DFT results

amorphous SnO2, reaction Sn-O + H2O → Sn-OH + H-O of one molecule with one Sn-O bond, at one 1.97 Å bond picked for a low product, with the attacked Sn bonded to 5 O, and the leaving O to 2 Sn at an angle of 142° to the bond, before the molecule comes by r2SCAN+rVV10 (remark: a learned potential made the glass) -> Bader charge on Sn at the site of attack 2.50 e, q_Bader(leaving O) -1.26 e
InGaZnO4 in a low-density amorphous state at 5.24 g/cm³, O atom (bonded to 3 In and 1 Zn; 3.51 Å from the defect) at an O vacancy with one H 3.9 Å away (charge -1; as H on metal; the missing O was bonded to 2 In and 1 Ga; the metals nearest to the vacant site are In at 1.6 Å, In at 2.0 Å, In at 2.9 Å, In at 3.5 Å and Ga at 3.5 Å) by r²SCAN (remark: not checked against measurements; a learned potential made the glass; metals trap two of the electrons, and in HSE06 such forms are almost never as stable as charge +1; without the cell's charged background, about 0.2 eV higher per unit of positive charge; with the core hole its sign may differ) -> initial-state O 1s binding energy relative to the average for oxygen in the defect-free film 0.01 eV, O 1s binding energy shift without final-state effects, relative to the same atom in the absence of the defect -0.45 eV
rhombohedral LaAlO3, N atom occupying an O lattice site complexed with a H interstitial, in its lowest form at each charge by HSE (remark: rough, as the host's stress is far from linear; the pair may not be bound; not checked against measurements) -> formation energy change ΔE_form at the VBM for defect charge -2 and a -1.5% hydrostatic change in cell volume 184 meV, formation energy change ΔE_form at the VBM for defect charge -2 and a +1.5% hydrostatic change in cell volume -179 meV, E_form(ε_biax = +2%) − E_form(ε_biax = 0), (001) plane, q = -2, EF = EV -403 meV
NbSi2 (niobium silicide) (P6_222), Li diffusion by exchange with a vacancy, on Si's site, paired with a vacancy of Si by RPBE on r2SCAN geometries (remark: not checked against measurements) -> impurity–vacancy binding energy (positive if attractive) 0.05 eV
a-ZrO2-coated a-SiO2, O atom (bonded to 1 Si at 1.63 Å and 2 Zr at 2.12 to 2.19 Å; 5.0 Å from the defect's centre; 0.1 Å into the amorphous ZrO2 from the interface) at an O vacancy (charge 0; 2.8 Å into the amorphous ZrO2 from the interface) in a stack by HSE06 ΔSCF (remark: atoms' shifts narrowly missed their lab check; one small model of the interface; includes a wider rearrangement of the stack; atoms move off their sites) -> O 1s BE shift (reference: mean peak position inside the amorphous ZrO2, defect absent) 0.70 eV
initially bare Ag(111), after adsorbing 13.9 F per nm², reaction 1/2 F2(g) → F(surface), 0.86 nm² cell by RPBE//r2SCAN+rVV10 (remark: r2SCAN+rVV10 missed its lab check; a rebuilt layer, which a real surface needn't reach) -> mean energy of reaction for building up this coverage from zero -1.96 eV, average reaction energy from 10.4 per nm² to this coverage -1.89 eV
sphalerite ZnTe, Al atom occupying a Zn lattice site complexed with a H interstitial, charge 0, C3v symmetry by PBEsol at r2SCAN's lattice -> Al-H bond distance at the defect in the 64-site cell with one k-point 1.635 angstrom
hydrolysis of SiH(CH3)2-OSiH3 at the Si-O bond by H2O with H3PO4 as helper, in water (cluster model of a silylated oxide or low-k film), 3 further explicit waters, etchant at 1 mol/L, associative path by B3LYP-D4/C-PCM (remark: this method missed its lab check) -> Gibbs energy change at 25 °C on going from the structure at the foot of the ωB97M-V barrier to the one at its top 95.0 kJ/mol
single Ir atom adsorbed on Ir(211) with 3.7 preadsorbed O atoms per nm², 1.09 nm² cell by RPBE//rev-vdW-DF2 (remark: the same calculation in rev-vdW-DF2 missed its lab check on clean surfaces) -> ΔE_form vs. Ir(s) 0.79 eV, E_ads − E_ads(clean surface), positive if weaker 0.32 eV
polar Pca2₁ HfO2 containing Sc on 6.25% of cation sites together with compensating O-site vacancies on 1.56% of O sites, clamped to the polar phase's (001) plane at -1% biaxial strain, in its own lowest orientation, one quasi-random Hf30Sc2O63 cell by LDA (remark: not checked against measurements) -> energy difference from the polar Pca2_1 film, E − E_film(Pca2_1) 0.0 meV per formula unit
one HF molecule on suspended single-layer 1H-MoS2 containing an S divacancy made of one vacancy per face, as close together as possible, dissociated and chemisorbed by r2SCAN+rVV10 (remark: one such state, which may not be the lowest) -> largest sheet-atom displacement 0.15 angstrom, total magnetic moment 2 μ_B
amorphous In-Ga-Zn oxide (In:Ga:Zn = 1:4:1), Zn atom (bonded to 4 O; 2.39 Å from the defect) at interstitial H (charge +1; as a hydroxyl; nearest metals Zn at 2.4 Å, Ga at 2.6 Å, In at 2.7 Å, Ga at 2.9 Å and Ga at 3.3 Å) by r²SCAN (remark: not checked against measurements; a learned potential made the glass; without the cell's charged background, about 0.2 eV higher per unit of positive charge; with the core hole its sign may differ) -> initial-state Zn 1s binding energy relative to the average for zinc in the defect-free film -0.21 eV, Zn 1s binding energy shift without final-state effects, relative to the same atom in the absence of the defect 0.17 eV
HfZrO4 (Pc), Si on Hf's site next to Ta on Hf's site, polar orthorhombic phase, Hf and Zr in alternate (001) planes, charge 0, spin 1/2, about C1 symmetry, nucleus: Ta with 7 O at 1.95 to 2.39 Å, part of the defect and with the most spin by PBEsol on HSE06 geometries (remark: transition-metal guests' couplings missed their lab check; this charge is never the stable one; much of the isotropic part may be the PAW potential's error; the PAW potential made test molecules' isotropic parts too large; the orbital term is left out, and may be large; the isotropic part lacks core polarization) -> A_iso(¹⁸¹Ta) -242 MHz
the reaction Hf(NH2)F4* → Hf(NH2)F3* + F* on Hf/N-terminated HfN(100) by optB88-vdW//rev-vdW-DF2 (remark: this method puts whole depositions too far uphill) -> ΔEr (each adsorbed species calculated separately) 0.49 eV
Al(CH3CH(CH2)CH3)3Cl(a) → Al(CH3CH(CH2)CH3)3(a) + Cl(a) on Al/Cu-terminated η2-CuAl(001) in the b < c < a setting by RPBE//rev-vdW-DF2 (remark: this method puts whole depositions too far uphill; a pose with a barely broken bond is lower) -> ΔEr (each adsorbed species calculated separately) -0.09 eV
Ni2Al3 (P-3m1), Ta on Al's site, the lowest of the inequivalent sites, rich limits set by the pure elements or spontaneous vacancies, ignoring other compounds by PBEsol on r2SCAN geometries (remark: not checked against measurements) -> Ta impurity formation energy in the Ni-rich limit, referenced to bulk Ta 0.56 eV, Ta impurity formation energy in the Al-rich limit, referenced to bulk Ta 1.59 eV
monoclinic HfO2, Y atom occupying a Hf lattice site complexed with a H interstitial, charge +1, spin 1/2, about C1 symmetry, nucleus: Hf with 7 O at 2.06 to 2.19 Å, 2.17 Å from the atom with the most spin by DD-PBE0 on HSE06 geometries -> net spin within the atom's Voronoi cell -0.014 electrons
amorphous mixed oxide of indium, gallium and zinc in the atomic proportions 3:1:1, O atom (bonded to 1 In and 2 Ga; to 2 In and 2 Ga without the defect; 3.63 Å from the defect) at an O vacancy (charge 0; the missing O was bonded to 4 In; nearest metals In at 1.8 Å, In at 1.9 Å, In at 2.3 Å, In at 2.8 Å and Zn at 3.8 Å) by LAK on r2SCAN geometries (remark: such values missed their lab check; a learned potential made the glass; the structure isn't a minimum in HSE06; includes a lasting rearrangement of the glass; the sign means little, as η is near 1) -> electric quadrupole coupling constant C_Q of the O-17 nucleus -3.54 MHz
•Si≡Si3 defect near the HfSiO4/Si(001) interface, 0.6 Å into the Si from interface 1, the upper (001) face of Si against HfSiO4, total charge 0, reaction: Si-H + H2O → Si-OH + H2 by HISS (remark: one path at one site in one model; not checked against measurements) -> ΔE‡ (forward) 2.33 eV, reverse barrier 1.65 eV, ΔE_rxn 0.68 eV
diamond-cubic Ge (Fd-3m), substitutional S atom, in its lowest form at each charge by HSE -> charge-state +2 relaxation volume, Fermi level pinned to the valence band edge 4.0 Å^3, Ω_rel for q = +2 with EF at the conduction-band minimum 20.2 Å^3, rate of change of the formation energy with equibiaxial tensile strain in (001), charge +2, Fermi level at the top of the valence band -24 meV/%, strain coefficient of the formation energy for uniaxial stress along [110], tension positive, charge state q = +2, EF = VBM -12 meV/%
V_Si near the SiO2/4H-SiC(1-100) interface, 3.8 Å into the 4H-SiC from interface 2, at a site bonded to 4 C by HISS (remark: one site in one model; one charge is only metastable; the same calculation in HSE06 missed its lab check) -> trap energy ET − EV for the -3/-4 transition, with EV of 4H-SiC 3.82 eV
HfSiO4 (I41/amd), B on Si's site next to Si on Hf's site, charge -2, spin 1/2, about Cs symmetry, nucleus: O with 1 B at 1.54 Å, 1 Si at 1.75 Å and 1 Hf at 2.20 Å, 1.75 Å from the atom with the most spin, mean of 2 alike by HSE -> isotropic part of the ¹⁷O hyperfine tensor -15.5 MHz, anisotropic ¹⁷O hyperfine coupling constant b (A∥ = a + 2b) -5.78 MHz, quadrupolar coupling constant χ of oxygen-17 4.81 MHz, η 0.59, net spin within the atom's Voronoi cell 0.030 electrons, s contribution to the site's PAW-sphere spin magnetisation 0.002 electrons
Si–Si bond cleavage in the silicon cluster model SiF3-SiF3 by HF2⁻ in aqueous solution, 3 further explicit waters, etchant at 1 mol/L, associative path by ωB97M-V/SMD//B3LYP-D4 (remark: this method missed its lab check) -> ΔE_elec of the reactant complex vs. separated reactants -81.6 kJ/mol, first-intermediate (adduct) electronic energy relative to the free reactants -125.4 kJ/mol, electronic energy of the second transition state relative to the separated reactants (Si-F forms and 2 H transfers) -121.4 kJ/mol, E_elec rel. to isolated reactants (2nd intermediate, adduct) -159.7 kJ/mol, electronic energy of the third transition state relative to the separated reactants (Si-Si breaks) -118.2 kJ/mol, relative electronic energy of intermediate 3 (bond cleaved, new group bound to the central atom) vs. separated reactants -128.7 kJ/mol
α-cristobalite SiO2(101) with 4.9 single silanols per nm², reaction O-Sn(tBu)(NMe2)2* + NH3 → O-Sn(tBu)(NH2)(NMe2)* + HNMe2 (co-reactant's ligand exchange; following O-H* + Sn(tBu)(NMe2)3 → O-Sn(tBu)(NMe2)2* + HNMe2; the grafted Sn is bonded to one O of the surface), 1.63 nm² cell by r2SCAN+rVV10 -> ZPE correction to the activation energy relative to the adsorbed state -0.04 eV, ΔZPE‡ relative to the separated reactants 0.06 eV, change in zero-point energy upon adsorption, before any reaction 0.10 eV, zero-point contribution to the reaction energy, with reactants and products each at infinite separation 0.06 eV